Calculated properties

Within PBEsol, InBa5Si2 (No. 69) is found to have an electronic DOS in a window of about ±0.4 eV centered on the Fermi energy of 0.887 states/eV per atom.